At the r2SCANh level, a sheet of B2PN shows an electron affinity of 2.71 eV.
According to PBEsol, a (110) slab of diamond cubic Si (space group Fd-3m) (H-terminated 9.7 Å slab) has an electron affinity of 3.72 eV.
According to RPBE, a (100) film of CsNa2BO3 (about 9 Å thick, with Se for the outermost O) has an electron affinity of 1.53 eV.
According to r2SCAN+rVV10, a sheet of GeSb2Se4 (space group R3m) (1-layer) (remark: doubtful) has an electron affinity of 5.55 eV.
According to HSE06@PBE, a (11-20) slab of Zn2STe (space group P3m1) (film 8.1 angstroms in thickness) has an electron affinity of 3.13 eV.
According to PBE, the (010) surface of SnGeO4 (space group P21/c) (7.4 Å film) has an electron affinity of 6.30 eV.
According to HSE06@PBE, a sheet of SnGeSe4 has an electron affinity of 5.31 eV.
At the PBE level, a (11-20) slab of SrMg2Bi2 (space group P-3m1) (film 9.6 angstroms in thickness) shows an electron affinity of 3.32 eV.
At the r2SCAN level, a (11-20) slab of B3As2Sb (space group P3m1) (film 7.0 angstroms in thickness) shows an electron affinity of 4.64 eV.
According to HSE06@PBE, a (010) slab of RbTlTe (space group Pnma) (film 7.7 angstroms in thickness) has an electron affinity of 2.59 eV.
At the LDA level, the (11-20) surface of SnGeSi4 (space group P3m1) (8.1 Å film, hydrogen-capped) shows an electron affinity of 3.66 eV.
According to PBEsol, a (11-20) slab of CuPt-ordered In2AsSb (film 6.7 angstroms in thickness) has an electron affinity of 4.55 eV.
According to PBE, a (010) slab of In2Ga3P5 (space group Cm) (film 6.0 angstroms in thickness) has an electron affinity of 4.72 eV.
At the LDA level, the (010) surface of AlGaAs2 (space group Cm) (9.9 Å film) shows an electron affinity of 4.15 eV.
At the PBE+D3 level, a sheet of Sn4S7Se (space group Cm) (2 layers thick) (remark: doubtful) shows an electron affinity of 5.50 eV.
According to PBE, the (010) surface of Y2ScInN4 (space group Cm) (6.8 Å film) has an electron affinity of 3.05 eV.
According to PBE, a (010) film of SnO2 (around 12 Å in thickness) has an electron affinity of 6.35 eV.
At the HSE06@PBE level, a (100) slab of YAl3N4 (space group C2/m) (film 14.8 angstroms in thickness) shows an electron affinity of 2.22 eV.
According to PBE, a (11-20) slab of wurtzite AlN (space group P6_3mc) (film 9.4 angstroms in thickness) has an electron affinity of 2.87 eV. Experiment gives AlN (P63mc) an electron affinity of 1.9 eV.
According to LDA, a sheet of beta-GaS (space group P6_3/mmc) (2 layers thick) has an electron affinity of 3.91 eV.
At the PBE+D3(BJ) level, a sheet of H4MgCdO4 (space group C2/m) (1-layer) shows an electron affinity of 1.66 eV.
At the PBEsol level, a (11-20) slab of NaSnN (space group P6_3mc) (film 5.0 angstroms in thickness) shows an electron affinity of 3.29 eV.
At the PBEsol level, a (11-20) slab of LaYO3 (space group P3m1) (film 5.7 angstroms in thickness) shows an electron affinity of 1.32 eV.
According to PBEsol, a sheet of WSSe (space group P3m1) (1-layer) (remark: doubtful) has an electron affinity of 4.03 eV.